Ag₃InAl₂Se₆ [I4̄, no. 82], selenium vacancy, at (x, y, z) = (0.23, 0.26, 0.12), Wyckoff 8g; r²SCAN+rVV10 with HSE06 band edges; unpaired-spin count for q = +2 0.00; unpaired-spin count for q = 0 0.00; unpaired-spin count for q = -1 1
CuAu-ordered InGaSb₂, neutral gallium vacancy, Ga-rich limit; r²SCAN+rVV10; unrelaxed formation energy E_f 2.63 eV
Mn₀.₂₅Cr₀.₇₅B₄ [Pnnm, no. 58], configurationally random alloy; r2SCAN; E_f -0.26 eV atom⁻¹
GeSb₄S₇ [P2₁/m, no. 11], antimony antisite on the germanium site, optimal growth conditions for forming the defect; r²SCAN+rVV10 with HSE06 band edges; charge-state +1 formation energy (E_F at the VB maximum) -1.03 eV; charge-state -1 formation energy (E_F at the VB maximum) 1.89 eV
LaBiO₄ [C2/c, no. 15], lanthanum antisite on the bismuth site, μ_i fixed by the host's decomposition phases; r²SCAN with HSE06 band edges; charge-state +2 formation energy (E_F at the VB maximum) -0.04 eV; charge-state +1 formation energy (E_F at the VB maximum) 1.01 eV; charge-state -1 formation energy (E_F at the VB maximum) 3.85 eV; charge-state -2 formation energy (E_F at the VB maximum) 5.24 eV
DyRhIn₅ (112) surface [P4/mmm, no. 123], terminated by 2 In, with DyRhIn beneath; r2SCAN; mean of the two principal surface stresses (tension positive) 1.9 N/m
Ca₅Au₃ (001) surface [I4/mcm, no. 140], terminated by half a layer of Au, with 2 Ca beneath; r2SCAN; outward displacement of the outermost Au atoms relative to the slab centre -0.69 Å
alpha-GeTe [R3m], interstitial Ru; r²SCAN+rVV10 with HSE06 band edges; unpaired-spin count for q = +1 1; unpaired-spin count for q = -1 1; unpaired-spin count for q = -2 0.00
Ag₂Ga₂SeS₃ [C2, no. 5], selenium vacancy; r²SCAN with HSE06 band edges; full width at half maximum of the emission band at room temperature for hole capture at charge -1 0.27 eV
NbPtSi (001) surface [Pnma, no. 62], Nb-terminated, with Si beneath; r2SCAN; mean of the two principal surface stresses (tension positive) 3.9 N/m
Be(H₂PO₂)₂ (beryllium hypophosphite) [P4₁2₁2, no. 92], (104) surface plane, H-terminated, with H₄O beneath, from the bulk band edges; r²SCAN+rVV10; E_vac − E_CBM 0.77 eV
Ta₃Nb₅ (100) surface [P4/mmm, no. 123], terminated by half a layer of Ta₂Nb₂, with TaNb₃ beneath; r2SCAN; outward displacement of the outermost Ta atoms relative to the slab centre -0.31 Å; outward displacement of the outermost Nb atoms relative to the slab centre -0.25 Å
LaV0.5Cr0.5O3 [P21/c], random alloy; r²SCAN+U; E_f -3.23 eV atom⁻¹
Ca₅Cu₆O₁₂ (001) surface [P2/c, no. 13], terminated by half a layer of Cu, with O and Ca beneath, from the bulk band edges; r2SCAN; ionization energy 4.30 eV
Ag2CdSnS4 [Pc], Sb on Sn's site; HSE06 (remark: further charges may be stable); (−/+) CTL above the VBM 1.20 eV; (−/+) CTL below the CBM 0.38 eV
Y₄Zr₃O₁₂ [P1̄, no. 2], yttrium vacancy, 2i site at (0.3, 0.13, 0.61); r²SCAN with HSE06 band edges (remark: further charges may be stable); (2−/0) CTL above the VBM 1.57 eV; (2−/0) CTL below the CBM 4.25 eV; (3−/2−) CTL above the VBM 1.72 eV; (3−/2−) CTL below the CBM 4.11 eV
Sr₂SnSbAs (001) surface [P2₁/m, no. 11], SrSb-terminated, with Sn beneath, from the bulk band edges; HSE06; E_vac − E_CBM 2.92 eV
In3AlSb4 [I-42m], (101) surface, ending in In over Sb, from the bulk band edges; HSE06; E_vac − E_CBM 4.12 eV
diamond cubic Si [Fd-3m], In on Si's site next to interstitial Fe; HSE06; (0/+) CTL above the VBM 0.16 eV; donor ionization energy (0/+) 0.98 eV
Ca2MgWO6 [P21/c], (10-1) surface, ending in O over O; r2SCAN; E_surf 1.33 J/m²
Ti2SnO6 [P-31m], Sn vacancy; HSE06 (remark: further charges may be stable); (+/2+) CTL above the VBM 0.36 eV; (+/2+) CTL below the CBM 3.12 eV; (0/+) CTL above the VBM 1.13 eV; donor ionization energy (0/+) 2.34 eV; (4−/0) CTL above the VBM 1.39 eV; (4−/0) CTL below the CBM 2.09 eV
ZrBe₅ (101̄1) surface [P6/mmm, no. 191], terminated by half a layer of Be, with Be and Be beneath and, on the other side, terminated by half a layer of Be, with ZrBe₂ beneath; r2SCAN; average surface energy of the two slab faces 2.76 J/m²; mean tensile surface stress averaged over in-plane directions 1.8 N/m
PtAu(SO₄)₂ (101̄) surface [C2/m, no. 12], O-terminated, with 3 O beneath; r2SCAN; offset of the empty surface band minimum below the bulk CBM 0.38 eV; mean of the two principal surface stresses (tension positive) 0.6 N/m
HfZrO₄ (HZO) [Pc, no. 7], zirconium vacancy neighboring tungsten at the hafnium position, alloy in an ordered configuration; HSE06 (remark: the host may rearrange around W_Hf–v_Zr(+1); a level of W_Hf–v_Zr may be missing); total spin moment for q = +1 1 μ_B